compound	method	ionization energy (IE) [eV]
HO–Si–CH2–Si–NH2 dimers	DFT (PBE)	3.94